Simulation summary

formula; case; theory; remark; result
Zr2S3Se; Cl substituting for S (site 1 of 3) in a sheet, 1 in 18; r²SCAN; doubtful; substitutional energy -0.30 eV
Zr3RhN; (110) slab, roughly 9 angstroms thick, using the ordered phase's crystallographic axes, outermost zirconium atoms replaced by titanium; HSE; -; E_vac − EF 3.48 eV